First-principles data

formula; space group; theory; maximum ρλ over the transport axes [×10⁻¹⁶ Ω m²]
orthorhombic La2NiRhSn4; No. 38; DFT (r2SCAN); 41.8
rhombohedral Y2PdZn16; No. 160; DFT (r2SCAN); 21.0
monoclinic Y4Sb2PS; No. 10; r²SCAN+rVV10; 29.2
NbCuIn2; P4/mmm; DFT (r2SCAN); 21.2